Calculated properties

When La2CoNi (space group P-3m1) (1/1 superlattice) is calculated with HSE06, the DOS within ~0.4 eV of E_F is 0.490 states/eV per atom.
When TaTi (space group Pmmm) (1/1 superlattice) is calculated with SCAN, the DOS within ~0.4 eV of E_F is 1.229 states/eV per atom.
When Ti8VMo (space group P4/n) (2 + 2 superlattice) is calculated with MGGAC, the DOS within ~0.4 eV of E_F is 1.537 states/eV per atom.
When omega-phase Ti is calculated with PBEsol, the DOS within ~0.4 eV of E_F is 1.146 states/eV per atom.